DFT results

cubic Mo1 V4 Zr1 (#216) | GGA-PBEsol | bulk modulus B0 189 GPa
monoclinic Ge2 H6 K1 Na1 (#6) | PET-MAD-S 1.6 (machine-learned potential) (remark: doubtful: it relaxed to a cell whose proportions differ from the given one's by over 8%) | bulk modulus B0 8 GPa
rhombohedral Au1 Ba2 P1 (#160) | GGA-PBEsol | bulk modulus B0 29 GPa
monoclinic Nb1 Pt1 Se4 (#10) | rVV10 | bulk modulus B0 40 GPa
Ga7NP6 (R3m) | PET-OMat-S (machine-learned potential) | bulk modulus B0 80 GPa
orthorhombic C1 N3 Ta1 Zr3 (#25) | PET-OMat-S (machine-learned potential) | bulk modulus B0 252 GPa
tetragonal Ga1 Hf1 Zn1 Zr1 (#119) | PET-OMAD-S (machine-learned potential) | bulk modulus B0 112 GPa
cubic Au1 Ba1 Bi1 Sr1 (#216) | r²SCAN | bulk modulus B0 35 GPa
rhombohedral Ge1 Pt2 Si1 Zr2 (#160) | SevenNet-0 (machine-learned potential) | bulk modulus B0 144 GPa
orthorhombic Au1 La1 Se2 (#58) | GGA-PBEsol | bulk modulus B0 44 GPa
monoclinic At6 F3 La1 Lu2 (#8) | HSE06+D3(BJ) | bulk modulus B0 34 GPa
tetragonal Al1 Mg1 Pt2 (#139) | PET-OMat-S (machine-learned potential) | bulk modulus B0 157 GPa